## N-vacancy defect near the interface between Si2N2O and Si(001), 4.3 Å from interface 1 in a-Si2N2O, coordinated by 3 Si
HSE results
remark: one site in one model; this method missed its lab check
transition level above valence band of amorphous Si2N2O (0/-1): 2.70 eV
transition level below conduction band of amorphous Si2N2O (0/-1): 2.31 eV